First-principles data

Q: What does r2SCAN+U give for CoMnAlO4 (space group P4122)?
A: The ΔE_f is -2.32 eV per atom.

Task: estimate the r2SCAN+rVV10 result for C5H10ClN3 (space group P21/c, No. 14).
Answer: band gap pressure coefficient -167 meV/GPa, computed change in band gap per unit volumetric strain 2.40 eV, computed derivative of the smallest direct gap with respect to ln V 1.90 eV and bulk modulus 14.3 GPa